Simulation summary

* GaAlP2 (space group Pmm2): DFT (r2SCAN) (remark: doubtful: it includes the strain energy of another functional's geometry) configurational energy relative to the ordered Pm structure containing 44% unlike pairs 1.072 meV atom⁻¹